Crystal & Space group & Functional & Remark & Energy of mixing from Ag2HgGeS2Se2 and Ag2HgGeTe2Se2 in the C2 structure [meV/atom] \\
\hline
Ag4Hg2Ge2Te3SSe4 & P1 & CAM-B3LYP & doubtful: it includes the strain energy of another functional's geometry & 10.88 \\